[HSE06 on r2SCAN geometries] Ge (space group Fd-3m, cubic), lead replacing germanium at the Shockley partial of 30° character, Burgers vector 1/6⟨112⟩, line along ⟨110⟩, glide plane (111), core structure: glide set, with its core atoms paired along the line, one defect per 16.1 Å of line (remark: not checked against measurements; an electronic state is unsure): stable q (core site, EF − EV = Eg/2) = 0.00 e, thermodynamically stable defect charge state in bulk, midgap Fermi level = 0.00 e
[harmonic transition-state theory on RPBE//rev-vdW-DF2] Al(N(CH3)2)Cl* → Al(N(CH3)2)* + Cl* on Al-terminated Ni2Al3(10-11): log10 of the forward rate coefficient in s⁻¹ at 200 °C = 6.2, log10 of the forward rate coefficient in s⁻¹ at 300 °C = 7.3, log10 of the forward rate coefficient in s⁻¹ at 400 °C = 8.1, log10 of the reverse rate constant in s⁻¹ at 300 °C, per site at unit coverages = 8.1
[HSE06-D3(BJ)] clean AlN(10-10) slab, band of the antisymmetric C-H stretch of CH3 bonded to N (mixed with the C-H stretch of CH3 bonded to N; the 2nd highest in wavenumber of 3 such; 7 modes per cell) at the reacting site after the step Hf(NMe2)4 → Hf(NMe2)3* + NMe2*, supercell cross-section 0.9 nm² (remark: not checked against measurements; this method's intensities are noisy here, and weak ones by twofold or more; the product may have lower forms): IR intensity per cell with the field normal to the surface = 60 km/mol
[PBEsol at r2SCAN's lattice] 4H-SiC (space group P63mc, hexagonal), boron substituting for carbon next to a fluorine interstitial defect, 4H polytype, charge +2, Cs symmetry, local vibrational mode: the 2nd highest of 2, an asymmetric Si-B-Si stretch: vibrational frequency in the harmonic approximation = 998 cm⁻¹
[HSE06] α-quartz GeO2 (space group P3121), F on O's site next to interstitial H, charge +1, spin 1/2, about C1 symmetry, nucleus: O with 2 Ge at 1.74 to 1.76 Å, 3.24 Å from the atom with the most spin (remark: this charge is never the stable one): ¹⁷O HFC principal value Aii (lowest in magnitude) = -8.75 MHz, oxygen-17 hyperfine interaction tensor eigenvalue with the middle absolute value = -8.94 MHz, largest-magnitude principal value of the ¹⁷O hyperfine tensor = -15.3 MHz, core-polarisation term of the isotropic ¹⁷O HFCC = 1.34 MHz
[r2SCAN+rVV10] amorphous SiO_x (x = 1.5) in a supercell of composition Si44O66, reaction Si-O + NH3 → Si-NH2 + H-O of one molecule with one Si-O bond, at one 1.64 Å bond picked for a low transition state, with the attacked Si bonded to 3 O and 1 Si, and the leaving O to 2 Si at an angle of 141° to the bond, at the transition state (remark: the glass is a bond-switching model): imaginary normal-mode frequency with the remainder of the glass matrix immobilized = 563 cm⁻¹, distance between the attacked Si and the leaving O = 2.40 angstrom, Si–N_mol distance at the attacked Si = 1.82 angstrom, distance d(N–H) between the molecule's N and the H being transferred = 1.21 angstrom, leaving O–transferred H separation = 1.26 angstrom
[HSE06 ΔSCF on r2SCAN+rVV10 geometries] clean monoclinic HfO2(-111) slab, surface Hf atom (bonded to 6 O, and to O of the adsorbate; 1.1 Å below the adsorbate-free surface's top heavy atom) beside intact adsorbed SiMe3(OMe), coverage 0.76 × 10¹⁴ cm⁻² (remark: its lab check passed, but had no case like this; its calibration, in a metal, may not carry over; less sure for a transition metal in a compound): binding energy Eb of the hafnium 4f7/2 level with respect to the vacuum level of the surface without adsorbates (calibrated to one measured line) = 21.90 eV
[PBEsol on HSE06 geometries] HfZrO4 (space group Pc), Y on Hf's site next to interstitial H, polar orthorhombic phase, Hf and Zr in alternate (001) planes, charge +1, spin 1/2, about C1 symmetry, nucleus: O with 2 Zr at 2.06 to 2.36 Å, 1 Hf at 2.16 Å and 1 O at 2.34 Å, 2.34 Å from the atom with the most spin: ¹⁷O hyperfine coupling (Axx + Ayy + Azz)/3 = -25.4 MHz, anisotropic part b of the ¹⁷O hyperfine interaction (A∥ = a_iso + 2b) = -49.9 MHz, nuclear quadrupole coupling constant of ¹⁷O = -4.72 MHz, Voronoi atomic spin population ρ = 0.325 electrons
[r2SCAN on HSE06 geometries] zinc-blende SiGe (space group F-43m, cubic), iron substituting for silicon, an ordered alloy, charge -1, spin 5/2, about Td symmetry, nucleus: Ge with 3 Si at 2.39 Å and 1 Fe at 2.43 Å, 2.43 Å from the atom with the most spin, mean of 4 alike (remark: the ground state is unsure; the isotropic part lacks core polarization): ⁷³Ge Fermi contact hyperfine interaction = -5.77 MHz, uniaxial part (A∥ − A_iso)/2 of the Ge-73 hyperfine tensor = -0.97 MHz
[r2SCAN+rVV10] (101) surface of α-cristobalite SiO2 with 4.9 Q³ silanols/nm², band of the Hf-O stretch of OH bonded to Hf (mixed with the bend of OH bonded to Hf; the 3rd highest in wavenumber of 3 such; 2 modes per cell) at the reacting site before the step Hf-O-H* + SiCl4 → Hf-O-SiCl3* + HCl (earlier: HfCl4 binds at O-H and loses Cl as HCl, then H2O replaces the grafted group's Cl with OH, releasing HCl (three times)), supercell cross-section 1.6 nm²: avg. bond length (stretching bonds) = 2.016 angstrom, Cartesian force constant of the bonded pair projected onto the bond axis = 15.1 eV/Å², fraction of the band's vibrational character from the assigned motion = 61 %
[r2SCAN+rVV10//rev-vdW-DF2] fragmentation of surface-bound Al(CH3)2Cl into Al(CH3)Cl and CH3 adsorbates on Al-terminated Al3Ti(110) after preadsorption of 15.0 × 10¹⁴ F atoms/cm², cell cross-section 1.4 nm^2 (remark: the same calculation in rev-vdW-DF2 missed its lab check on clean surfaces' barriers; the layer has a lower arrangement that the search missed; the barrier may be too high, as the path starts above the reactants' lowest state; the surface itself rearranges; the layer rearranges into a higher form than its reference, and a lower one may exist; may include a further rebuilding of the surface): TS energy vs. gas-phase reactant = 0.27 eV
[r2SCAN] amorphous oxide of In and Zn in the atomic ratio 1:3, Zn atom (with a share of the trapped electrons; neighbours O at 2.00, 2.09 and 2.14 Å; nearest metal Zn at 2.47 Å; 1.85 Å from the defect) at an O vacancy holding one H (charge -1; as H on metal; the missing O was bonded to 1 In and 3 Zn; nearest metals Zn at 1.5 Å, Zn at 1.9 Å, In at 2.2 Å, Zn at 2.7 Å and Zn at 2.9 Å) (remark: not checked against measurements; a learned potential made the glass; it may ionize in a larger cell; metals trap two of the electrons, and in HSE06 such forms are almost never as stable as charge +1; without the cell's charged background, about 0.2 eV higher per unit of positive charge; with the core hole its sign may differ): Zn 1s XPS binding energy shift (initial-state approximation) referenced to the mean of all Zn sites in the defect-free film = 0.88 eV, initial-state ΔBE(Zn 1s) vs. the same atom without the defect = 0.36 eV
[r2SCAN] sapphire (Al2O3), copper interstitial defect, M_tot = 1 μ_B at q = +2, M_tot = 0 μ_B at q = +1 (remark: such values missed their lab check): ΔE_rel at q = +2, initial geometry q = +1 = 1.34 eV, Huang–Rhys S of the final charge state +2 after a vertical transition at the geometry of charge state +1 = 17, effective mode energy in charge state +2, one-dimensional +2/+1 configuration coordinate = 70 meV, ΔE_rel at q = +1, initial geometry q = +2 = 1.40 eV, Huang–Rhys S of the final charge state +1 after a vertical transition at the geometry of charge state +2 = 18, effective mode energy in charge state +1, one-dimensional +2/+1 configuration coordinate = 70 meV
[RPBE on rescaled r2SCAN geometries] Cu2Al3 (space group P-3m1, trigonal), suspended (0001)-oriented film, 2.99 nm in thickness,, 30-atomic-layer slab, both surfaces Al-terminated, unrelaxed spacing of 0.95 Å to the subsurface Cu layer, T = 300 K, transport along [1-100] (remark: not checked against measurements; run without spin, though it may be magnetic): ballistic-limit G/W = 24.0 G₀/nm, ballistic conductance per unit cross-sectional area = 0.609 ×10¹⁵ S/m², conductance per unit cross section relative to bulk in the ballistic limit = 0.985, (σ/τ)/(σ/τ)_bulk at equal constant τ = 0.813
[PBEsol on r2SCAN geometries] TiN (space group Fm-3m, cubic), substitutional Pd on the Ti site at the maximum of the generalized stacking fault energy (GSFE) curve for 1/2[1-10] slip on the (110) plane (remark: not checked against measurements; the defect leaves one of the sites that were tried; a lower structure may be missing): E_seg at the near-fault site favoured by r2SCAN but not by this method, negative for binding = -1.602 eV
[HSE06 ΔSCF on r2SCAN+rVV10 geometries] hydroxylated bixbyite Y2O3(111) substrate with 3.1 × 10¹⁴ bridging OH groups/cm², surface O atom (bonded to 3 Y, and to Zn of the adsorbate; 0.2 Å below the adsorbate-free surface's top heavy atom) beside the adsorbed product of the step O-H* + ZnEt2 → O-ZnEt* + C2H6, coverage 0.52 × 10¹⁴ cm⁻² (remark: its lab check passed, but had no case like this; the product may have lower forms): binding energy Eb of the oxygen 1s level with respect to the vacuum level of the surface without adsorbates (calibrated to one measured line) = 533.44 eV, oxygen 1s core-electron binding energy shift (ΔCEBE) from the same level in the substrate = 0.63 eV